Cd<sub>2</sub>OTe in I-42d was studied in hybrid DFT (HSE06), where its computed minimum vertical gap between the valence and conduction bands equals 0.61 eV.